Simulation summary

Calculations on a Zn atom (neighbours O at 1.94, 1.95 and 2.02 Å; H at 1.77 Å; nearest metal Zn at 2.70 Å; 1.77 Å from the defect) at an O vacancy holding one H (charge +1; as H on metal; the missing O was bonded to 4 Zn; nearest metals Zn at 1.9 Å, Zn at 1.9 Å, Zn at 2.1 Å, Zn at 2.6 Å and Zn at 3.2 Å) in non-crystalline In-Zn oxide of metal composition In:Zn = 1:5 with r2SCAN ΔSCF (remark: not checked against measurements; a learned potential made the glass; without the cell's charged background, about 0.2 eV higher per unit of positive charge) yield a core-level Zn 2p binding-energy shift (relative to its element's mean in the defect-free film) of 0.67 eV. Calculations on a C atom (bonded to 3 H and Si; one of 3 alike) of intact adsorbed SiMe3Cl on bare zinc-blende ZnS(110) (coverage 0.82 per nm²) with PBEsol ΔSCF on r2SCAN+rVV10 geometries (remark: its lab check passed, but had no case like this) yield a core-level C 1s binding energy (from the vacuum level of the adsorbate-free surface, calibrated to one measured line) of 290.10 eV.